Computed values

We ran harmonic transition-state theory on rev-vdW-DF2 on the reaction Sc(CH3NCH2)* → Sc* + CH3NCH2* on Al/Sc-terminated Al3Sc(111) (remark: this method missed its lab check on barriers; the saddle is mainly another motion than the bond's breaking) and found that its log10 k_f(200 °C) in s⁻¹ is 2.2, its log10 k_f(300 °C) in s⁻¹ is 4.0, its log10 k_f(400 °C) in s⁻¹ is 5.3 and its log10 of the reverse rate constant in s⁻¹ at 300 °C, per site at unit coverages is 8.3.
When the reaction TiCp(NH)Cl2* → TiCpNCl2* + H* on N/Ti-terminated TiN(100) is calculated with harmonic transition-state theory on r2SCAN+rVV10//rev-vdW-DF2 (remark: the same calculation in rev-vdW-DF2 missed its lab check on barriers), the log10 k_f(200 °C) in s⁻¹ is 2.9, the log10 k_f(300 °C) in s⁻¹ is 4.6, the log10 k_f(400 °C) in s⁻¹ is 5.8 and the log10 of the reverse rate constant in s⁻¹ at 300 °C, per site at unit coverages is 7.2.
When the third intermediate in the aqueous cleavage of the Si-N bond of Si(OSiH3)2(NH2)-NHSiH3 (a cluster model of silicon oxynitride) by HF2⁻ (3 further explicit waters, etchant at 1 mol/L, associative path; at this point: adduct) is calculated with ωB97M-V/SMD//B3LYP-D4, the Wiberg bond index (WBI) for the Si-N bond to the departing group is 0.46, the IAO-derived charge of the silicon center is 1.85 e and the IAO charge on the leaving N is -0.95 e.
When a Ga atom (neighbours O at 1.81, 1.81 and 1.88 Å; nearest metal Zn at 2.54 Å; 3.49 Å from the defect) at an O vacancy holding one H (charge 0; as H on metal; the missing O was bonded to 1 In and 2 Zn; nearest metals Zn at 1.9 Å, In at 2.4 Å, Zn at 2.9 Å, Ga at 3.1 Å and Ga at 3.4 Å) in low-density amorphous InGaZnO4 (5.24 g/cm³) is calculated with r2SCAN (remark: not checked against measurements; a learned potential made the glass; the structure isn't a minimum in HSE06; this method's Ga and In couplings were 30 to 70% too small in two measured radicals; the isotropic part lacks core polarization; this form is never the stable one in HSE06), the A_iso(⁶⁹Ga) is 832 MHz, the gallium-69 principal hyperfine value of least magnitude is 760 MHz, the ⁶⁹Ga hyperfine tensor eigenvalue of second-largest magnitude is 764 MHz and the ⁶⁹Ga hyperfine principal value (largest in magnitude) is 971 MHz.
When the 180° domain wall on (010) in polar orthorhombic (Pca21) HfO2 (with the tetragonal pattern kept and the polar layers in register) is calculated with r2SCAN+rVV10 (remark: not checked against measurements), the calculated band gap E_g (of a single domain, on the supercell's k-mesh) is 4.98 eV, the calculated band gap E_g (with the walls, on the supercell's k-mesh) is 4.86 eV, the VBM shift relative to a single domain is 0.14 eV and the conduction band minimum relative to that of a single domain is 0.02 eV.
When an O atom (neighbours In at 2.04 Å (which has 4 O), In at 2.22 Å (6 O), In at 2.29 Å (6 O), In at 2.42 Å (6 O); 3.42 Å from the defect) at an O vacancy (charge +1; the missing O was bonded to 4 In; nearest metals In at 2.0 Å, In at 2.2 Å, In at 2.3 Å, In at 2.7 Å and In at 3.4 Å) in amorphous In2O3 is calculated with r2SCAN (remark: a learned potential made the glass; it may ionize in a larger cell; this form is never the stable one in HSE06), the site-projected s spin magnetisation (PAW sphere) is 0.002 electrons and the on-site p spin magnetisation within the PAW radius is 0.034 electrons.
When the ligand transfer F* + BBr3 → Br* + BFBr2, which hands Br to a top Zn atom (originally bonded to 4 F and 1 O) on fluorinated wz-ZnO(10-10), 11.9 F nm⁻² (1.34 nm² supercell) is calculated with transition-state theory on HSE06-D3(BJ)//r2SCAN+rVV10 (remark: r2SCAN+rVV10 missed its lab check on barriers; a barrierless path may exist; a higher saddle may lie on the way; much of the barrier may be the way back from a partly reacted state; the barrier may be largely the molecule's release from another site; the surface is metastable, as it has a lower form), the base-10 logarithm of the forward rate per unoccupied site in s⁻¹, from the gas at 1 Torr, 350 °C is 4.3, the log10 of the kinetic constant in s⁻¹ for the adsorbed molecule passing over the barrier at 150 °C is 6.3, the log10 of the kinetic constant in s⁻¹ for the adsorbed molecule passing over the barrier at 250 °C is 7.8 and the log10 of the kinetic constant in s⁻¹ for the adsorbed molecule passing over the barrier at 350 °C is 8.8.
We ran r2SCAN+rVV10 on rescaled rev-vdW-DF2 geometries on B in place of one Ir atom in the top plane of the Ir(100) surface (B relaxes off the site) (remark: the same calculation in rev-vdW-DF2 missed its lab check on pure metals; the real surface reconstructs, unlike this one) and found that its E_subst for B replacing Ir, with μ(B) = E(BH3, gas) − (3/2)E(H2, gas) and μ(Ir) = E(solid Ir) per atom is -1.42 eV and its segregation energy E_seg with respect to the same type of site at a depth of 3.8 Å (negative if this site is favoured) is -2.07 eV.
When monoclinic (P21/c) HfO2 with Al on 6.25% of the cation sites and compensating vacancies on 1.56% of the O sites (clamped to the polar phase's (001) plane at +2% biaxial strain, in its own lowest orientation, one quasi-random Hf30Al2O63 cell) is calculated with LDA (remark: not checked against measurements), the pseudocubic lattice parameter, shortest axis is 5.057 Å, the median of the three pseudocubic lattice parameters is 5.058 Å and the largest of the three pseudocubic cell lengths is 5.270 Å.
When CH2CHOH on Rh(111) is calculated with rev-vdW-DF2 (remark: this method missed its lab check on binding energies), the Gibbs free energy change on adsorption (harmonic) at 200 °C and 10 Pa is -0.01 eV, the Gibbs free energy change on adsorption (harmonic) at 300 °C and 10 Pa is 0.26 eV and the Gibbs free energy change on adsorption (harmonic) at 400 °C and 10 Pa is 0.53 eV.
We ran rev-vdW-DF2 on subsurface interstitial F under the Al/Rh-terminated RhAl(110) surface (1.3 F atoms/nm², most stable site 2.15 to 4.3 Å deep) and found that its maximum host-atom displacement Δr_max is 0.39 Å and its host deformation energy is 2.34 eV.
We ran RPBE//rev-vdW-DF2 on Cp adsorbed on Ru/Si-terminated CsCl-type RuSi(110) (remark: the same calculation in rev-vdW-DF2 missed its lab check) and found that its formation energy (reference species: CH4(g), H2(g)) is 6.88 eV.